Computed values

When Ba2O3H2 (C2/m, #12) is calculated with DFT-r2SCAN, the electrons per atom (filled shells, Ba 5p) is 5.9, the band centre from the valence band top (filled shells, Ba 5p) is -10.97 eV, the electrons per atom (filled shells, O 2p) is 5.3, the band centre from the valence band top (filled shells, O 2p) is -1.80 eV, the electrons per atom (filled shells, H 1s) is 0.3 and the band centre from the valence band top (filled shells, H 1s) is -5.22 eV.
We ran DFT-r2SCAN on YIrGa6 (P4/mmm) and found that its plasma frequency is 5.33 eV, its rms Fermi velocity is 8.31 ×10⁵ m/s, its resistivity times mean free path is 15.0 ×10⁻¹⁶ Ω m², its lowest plasma frequency is 4.98 eV, its highest plasma frequency is 5.50 eV and its resistivity times mean free path along best axis is 13.9 ×10⁻¹⁶ Ω m².
We ran DFT-r2SCAN on LaRu2Ge2B (P4/mmm) and found that its colour CIELAB (L*) is 70, its colour CIELAB (a*) is 3, its colour CIELAB (b*) is -2 and its colour CIELAB (C*) is 3.
We ran r2SCAN+rVV10 on SrRe2O8 (strontium perrhenate) (P-3m1, #164) and found that its elastic constant (C11) is 74.7 GPa, its elastic constant (C12) is 24.7 GPa, its elastic constant (C13) is 18.9 GPa, its elastic constant (C33) is 24.3 GPa, its elastic constant (C44) is 20.6 GPa and its elastic constant (C14) is -22.1 GPa.
We ran DFT-r2SCAN on Ir2CoTi3 (Cmmm, #65) and found that its electrons per atom (filled shells, Ti 3d) is 2.9, its band centre from the Fermi level (filled shells, Ti 3d) is -2.86 eV, its electrons per atom (filled shells, Co 3d) is 7.7, its band centre from the Fermi level (filled shells, Co 3d) is -2.81 eV, its electrons per atom (filled shells, Ir 5d) is 7.9 and its band centre from the Fermi level (filled shells, Ir 5d) is -4.04 eV.
We ran r2SCAN+rVV10 on CdYbK2As2 (P-4m2, #115) and found that its electron density of states mass is 0.59 m_e, its effective density of conduction states at 300 K is 1.1e+19 per cm³, its distance to the next conduction band is 0.65 eV and its distance to the next valence band is 0.00 eV.
When Ni9CoFe2 (P4/mmm, #123) is calculated with DFT-r2SCAN, the nearest neighbours (Co–Ni) is 2.47 Å, the nearest neighbours (Fe–Ni) is 2.47 Å and the nearest neighbours (Ni–Ni) is 2.47 Å.
We ran DFT-r2SCAN on Ni4CuZn3 (R-3m) and found that its interband ε2 (0.5 eV) is 48, its interband ε2 (0.75 eV) is 36, its interband ε2 (1 eV) is 26, its interband ε2 (1.25 eV) is 31, its interband ε2 (1.5 eV) is 25 and its interband ε2 (2 eV) is 14.